Calculations on the reaction Ru(chd)(CO)3 → C9H7O3Ru* + H* (by C-H scission, on the surface's metal atoms; Ru(chd)(CO)3 = tricarbonyl(1,3-cyclohexadiene)ruthenium) at a full inhibitor layer of acetylacetone (enol) (bound by Hacac → C5H7O2* + ½ H2; 3.4 per nm²), less one molecule per cell, on clean (100)-oriented TiN surface (1.78 nm² periodic slab, gas held at 10 Pa) with transition-state theory on optB88-vdW//r²SCAN+rVV10 (remark: not checked against measurements; from a constrained structure, not a true saddle; with estimated vibrations) yield a log10 of the reaction probability per collision (250 °C) of -20.6. Calculations on the reaction Hf(NO3)4 → HfN4O12* (with its ring open) at a full inhibitor layer of acetylacetone (enol) (bound by Hacac → C5H7O2* + ½ H2; 2.7 per nm²), less one molecule per cell, on bare tungsten(110) (1.48 nm² periodic slab, gas held at 10 Pa) with transition-state theory on optB88-vdW//r²SCAN+rVV10 (remark: not checked against measurements; an upper limit; with estimated vibrations) yield a log10 of the reaction probability per collision (250 °C) of 0.0.